Calculated properties

gas-phase ion-pair formation e⁻ + MnCp(CO)2(PH3) → MnCp(CO)2⁻ + PH3⁺ + e⁻
functional: r2SCAN-D4//ωB97X-D3(BJ)
remark: not checked against measurements; the double hybrid and the other functionals disagree
thermochemical threshold energy at 0 K: 9.80 eV

gas-phase dissociative ionization e⁻ + Zr(OMe)3(OSiMe3) → Zr(OMe)3⁺ + OSiMe3 + 2 e⁻
functional: ωB97M-V//ωB97X-D3(BJ)
remark: not checked against measurements
thermochemical threshold energy at 0 K: 11.55 eV

gas-phase dissociative electron attachment e⁻ + NbF5(NCMe) → NbF4(NCMe) + F⁻, NCMe: acetonitrile
functional: r2SCAN-D4//ωB97X-D3(BJ)
remark: not checked against measurements
thermochemical threshold energy at 0 K: 2.22 eV

gas-phase ion-pair formation e⁻ + GaMe3(py) → GaMe3⁻ + pyridine⁺ + e⁻, py: pyridine
functional: PBE0-D3(BJ)//ωB97X-D3(BJ)
remark: not checked against measurements
thermochemical threshold energy at 0 K: 9.84 eV

gas-phase ion-pair formation e⁻ + P(NH2)(NHtBu)2 → P(NH2)(NHtBu)⁻ + NHtBu⁺ (rearranged) + e⁻
functional: ωB97M-V//ωB97X-D3(BJ)
remark: not checked against measurements
thermochemical threshold energy at 0 K: 7.70 eV

the gas-phase dissociative electron attachment e⁻ + PhNMe2 → C8H10N (SMILES [CH2]N(C)c1ccccc1) + H⁻, parent molecule: N,N-dimethylaniline
functional: CCSD(T)//ωB97X-D3(BJ)
remark: not checked against measurements
thermochemical threshold energy at 0 K: 3.11 eV

gas-phase dissociative ionization e⁻ + Hf(NMe2)3(O2CH) → Hf(NMe2)3 + O2CH⁺ (rearranged) + 2 e⁻
functional: PBE0-D3(BJ)//ωB97X-D3(BJ)
remark: not checked against measurements
thermochemical threshold energy at 0 K: 13.34 eV

the gas-phase dissociative electron attachment e⁻ + SiCl2(NEt2) → SiCl2 + NEt2⁻
functional: CCSD(T)//ωB97X-D3(BJ)
remark: not checked against measurements
thermochemical threshold energy at 0 K: 1.55 eV